DFT results

| Formula | Space group | Case | Method | Remark | Result | observed |
|---|---|---|---|---|---|---|
| indium(I) selenide (In2Se) | Cmcm | - | HSE06 | - | computed VBM–CBM gap 0.0 eV | - |
| YPtAuIn | F-43m | neutral Y antisite on the Pt site (YPt), calculated in a cell of 32 atoms | r2SCAN | - | mean radial shift ⟨Δr⟩ of the defect's first neighbours (negative if inward) 0.203 Å; maximum displacement of a host atom from its unrelaxed position 0.260 Å | - |
| Ba2SrMg(110) | P4/mmm | 12.2-Å-thick slab | HSE06 | doubtful | mean density of states in a window of roughly ±0.2 eV centred on EF 1.119 states/eV per atom | - |
| Y3RuGa3Ge2 | P31m | neutral Y vacancy, 27-atom cell | r2SCAN | - | mean density of states in a window of roughly ±0.4 eV centred on EF 0.388 states/eV per atom | - |
| Ta5B2P | Fmmm | neutral Ta vacancy (4-fold site), 32-atom cell | PBEsol | - | mean density of states in a window of roughly ±0.4 eV centred on EF 0.322 states/eV per atom | - |
| Pt3In2 | P63/mmc | - | v2-sregTM | doubtful | mean density of states in a window of roughly ±0.4 eV centred on EF 0.224 states/eV per atom | - |
| iron disilicide (FeSi2) | P4/mmm | - | vdW-DF3-opt2 | - | mean density of states in a window of roughly ±0.4 eV centred on EF 0.429 states/eV per atom | - |
| MnC2O6 | R-3 | 2D sheet, 1 monolayer | r2SCAN | - | electron affinity (EA) 5.7 eV | - |
| La8SnBi4Te3 | R-3m | Mo incorporated on the Bi sublattice (MoBi) (site 1 of 2), 1 in every 8 substituted | r2SCAN+SOC | - | mean density of states in a window of roughly ±0.4 eV centred on EF 0.403 states/eV per atom | - |
| Ti2Mo4Si5 | C2/c | neutral Mo-site vacancy (VMo) (8-fold site), 44-site supercell, all Δμ = 0 relative to the elemental phases | r2SCAN+SOC | - | defect formation enthalpy ΔHf 0.8 eV | - |
| InGa4NAs4 | Cm | - | PBEsol | without LO-TO splitting | maximum zone-center phonon frequency (no LO-TO splitting) 551 cm^-1 | - |
| W2Fe3Si(10-10) | P63/mmc | 12.2-Å-thick slab | PBEsol | - | specific surface energy 3.6 J/m² | - |
| MnFe2Co2Ni7 | P-4m2 | neutral Co antisite on the Fe site (CoFe), calculated in a cell of 48 atoms | r2SCAN | - | mean density of states in a window of roughly ±0.4 eV centred on EF 0.601 states/eV per atom; spin polarisation of the electronic states near the Fermi level -50.12 %; total magnetization of the cell 69.91 Bohr magnetons; largest on-site spin moment 3.546 Bohr magnetons | - |
| TiTaN | P3m1 | C incorporated on the N sublattice (CN), 1 in every 9 substituted | HSE12s+SOC | - | mean density of states in a window of roughly ±0.4 eV centred on EF 0.188 states/eV per atom | - |
| In3Se2S2(110) | C2/m | 7.4-Å-thick slab | PBEsol | - | specific surface energy 0.5 J/m² | - |
| Rb2PdH4 | P42/mnm | Au incorporated on the Pd sublattice (AuPd), 1 in every 8 substituted | HSE06 | - | lattice constant a 5.937 Å; c 8.685 Å; avg. dopant–NN distance (4 neighbors) 1.629 Å; change in average atomic volume 1.675 % | - |
| HfTaPt2Si2 | Pmn21 | - | LDA | - | volume per atom 15 A^3/atom | - |
| TaAlN2(11-20) | P3m1 | 6.2-Å-thick slab | AM05 | - | ionization potential 3.6 eV | - |
| In2Ga2N3As | R3m | Zn incorporated on the In sublattice (ZnIn) (4-fold site), 1 in every 8 substituted | PBEsol | - | mean density of states in a window of roughly ±0.4 eV centred on EF 0.070 states/eV per atom | - |
| PdNiZn5 | P4/mmm | neutral native Zn interstitial (Zn_i), calculated in a cell of 28 atoms | r2SCAN | - | maximum displacement of a host atom from its unrelaxed position 0.174 Å | - |
| Ni3Cu2Ga(100) | Cmmm | 7.3-Å-thick slab | MACE-MPA-0 (machine-learned potential) | - | specific surface energy 1.7 J/m² | - |
| BaNiSe2O8 | R-3 | N incorporated on the O sublattice (NO) (3-fold site), 1 in every 32 substituted | r2SCAN | - | lattice constant a 5.002 Å; c 22.54 Å; mean nearest-neighbor distance dNN of the dopant site 1.760 Å; change in average atomic volume 0.109 % | - |
| CuGaTe2 | P3m1 | (11-20) surface, 8.5 Å film | LDA | - | ionization potential 4.9 eV | - |
| BaCu2Si | R-3m | - | HISS | - | mean density of states in a window of roughly ±0.4 eV centred on EF 0.297 states/eV per atom | - |
| ScHf2Fe9 | R-3m | neutral Hf antisite on the Fe site (HfFe) (site 2 of 3), calculated in a cell of 36 atoms | r2SCAN | - | mean radial shift ⟨Δr⟩ of the defect's first neighbours (negative if inward) 0.077 Å; maximum displacement of a host atom from its unrelaxed position 0.147 Å | - |
| cobalt(II) hexafluoroantimonate (CoSb2F12) | P-1 | 2D sheet, 1 monolayer | HSE06 | - | computed VBM–CBM gap 4.7 eV | - |
| Zr2PdAl2 | P4/mbm | - | HSE12 | - | computed VBM–CBM gap 0.0 eV | - |
| FeCo4Al3(110) | P4/mmm | 10.0-Å-thick slab | r2SCAN | doubtful | specific surface energy 2.4 J/m² | - |
| magnesium orthogermanate (Mg2GeO4) | Fd-3m | B incorporated on the Ge sublattice (BGe), 1 in every 8 substituted | HSE06 | doubtful: the cells may be in different spin or electronic states, so their differences needn't come from the stated change | computed largest spacing between adjacent energy levels near the Fermi level 3.889 eV; computed energy of the lowest unoccupied state relative to the highest occupied state 0.723 eV | Mg2GeO4 (spinel, Fd-3m): optical gap = 5.1 eV (film, spectroscopic ellipsometry) |
| NbMnFeAl | F-43m | - | TASK | - | magnetic moment per atom 1.2 μ_B/atom | - |
| Mg7Sb | P-6m2 | - | LDA | doubtful | mean density of states in a window of roughly ±0.4 eV centred on EF 0.407 states/eV per atom | - |
| SrCaSi4(100) | I-4m2 | 6.5-Å-thick slab | r2SCAN | - | mean density of states in a window of roughly ±0.2 eV centred on EF 0.407 states/eV per atom | - |